{"compound": "Ba2PdCuSb2", "space_group": "P-6m2", "method": "r2SCAN+rVV10", "wavelength of the dip in reflectivity [nm]": 440, "reflectivity at the dip [%]": 25}
{"compound": "TaCuS2", "space_group": "P6_3/mmc, no. 194", "method": "r²SCAN", "wavelength of the dip in reflectivity [nm]": 460, "reflectivity at the dip [%]": 26}
{"compound": "YSbOSe2", "space_group": "P4/nmm", "method": "r2SCAN+rVV10", "wavelength of the dip in reflectivity [nm]": 510, "reflectivity at the dip [%]": 37}
{"compound": "CoTi5", "space_group": "P6_3/mmc, no. 194", "method": "r²SCAN", "wavelength of the dip in reflectivity [nm]": 420, "reflectivity at the dip [%]": 53}
{"compound": "V5SiC2", "space_group": "I4/mcm, no. 140", "method": "r²SCAN", "wavelength of the dip in reflectivity [nm]": 400, "reflectivity at the dip [%]": 45}
{"compound": "TaHf3C2As2", "space_group": "P3m1, no. 156", "method": "r²SCAN", "wavelength of the dip in reflectivity [nm]": 460, "reflectivity at the dip [%]": 38}
{"compound": "Al3MgSr2", "space_group": "R-3m, no. 166", "method": "r²SCAN", "wavelength of the dip in reflectivity [nm]": 510, "reflectivity at the dip [%]": 53}
{"compound": "Mg7Sb", "space_group": "Fm-3m", "method": "r²SCAN", "wavelength of the dip in reflectivity [nm]": 670, "reflectivity at the dip [%]": 70}